{"compound": "orthorhombic Ge2 Hf1 O6 Ti1", "space_group": "No. 25", "method": "SevenNet-0 (machine-learned potential)", "formation energy [eV per atom]": -2.3}
{"compound": "hexagonal strontium copper phosphide SrCuP", "space_group": "No. 194", "method": "DFT-PBE", "formation energy [eV per atom]": -0.8}
{"compound": "rhombohedral titanium niobium oxide TiNbO4", "space_group": "No. 166", "method": "SCAN", "remark": "doubtful: it includes the strain energy of another functional's geometry", "formation energy [eV per atom]": -2.8}
{"compound": "Co2GeSi", "space_group": "P21", "method": "DFT-PBEsol", "remark": "doubtful: it includes the strain energy of another functional's geometry", "formation energy [eV per atom]": -0.5}
{"compound": "trigonal RuNiCu intermetallic", "space_group": "No. 156", "method": "DFT (LDA)", "remark": "doubtful: it includes the strain energy of another functional's geometry", "formation energy [eV per atom]": 0.2}
{"compound": "CaHg5", "space_group": "P6/mmm", "method": "RPBE", "formation energy [eV per atom]": -0.1}
{"compound": "trigonal hafnium titanium niobium nitride HfTiNbN3", "space_group": "No. 156", "method": "DFT-PBE", "remark": "doubtful: it includes the strain energy of another functional's geometry", "formation energy [eV per atom]": -1.5}
{"compound": "NbWMo2Se8", "space_group": "P-6m2", "method": "TPSS", "remark": "doubtful: it includes the strain energy of another functional's geometry", "formation energy [eV per atom]": -0.7}
{"compound": "W2MoHfSi5", "space_group": "Cm", "method": "AM05", "remark": "doubtful: it includes the strain energy of another functional's geometry", "formation energy [eV per atom]": -0.4}
{"compound": "trigonal As2 Ga3 P1", "space_group": "No. 156", "method": "DFT-PBE", "formation energy [eV per atom]": -0.4}
{"compound": "orthorhombic Al1 B7 P8", "space_group": "No. 25", "method": "r²SCAN+D3(BJ)", "formation energy [eV per atom]": 0.0}
{"compound": "monoclinic Ge1 La2 O7 Si1", "space_group": "No. 8", "method": "MACE-MPA-0+D3(BJ) (machine-learned potential)", "formation energy [eV per atom]": -3.1}
{"compound": "pyrite-type HInO2", "system": "started as P213", "method": "DFT-PBE", "remark": "doubtful: it includes the strain energy of another functional's geometry", "formation energy [eV per atom]": -1.3}
{"compound": "orthorhombic tantalum molybdenum silicide Ta2MoSi6", "space_group": "No. 21", "method": "DFT-r2SCAN", "formation energy [eV per atom]": -0.4}
{"compound": "zirconium sulfocarbide MAX phase", "space_group": "No. 194", "method": "PET-OMAD-S (machine-learned potential)", "formation energy [eV per atom]": -1.5}
{"compound": "trigonal Cd3 Hg3 S5 Se1", "space_group": "No. 156", "method": "DFT-r2SCAN", "formation energy [eV per atom]": -0.5}